Computed values

TASK predicts that O-deficient site (V_O) with added S close to the a-Al2O3/a-InGaZn4O7 interface (within non-crystalline Al2O3, 0.2 Å from interface no. 1) (remark: one site in one model; shallow levels aren't counted; the passivant doesn't stay bonded at the defect; includes a wider rearrangement of the stack; a more oxidized form may be more stable; a charge that is stable in HSE06 wasn't tried in r2SCAN) has a stable defect charge at EF − EV = 0, with EV that of a-InGaZn4O7 of 6 e.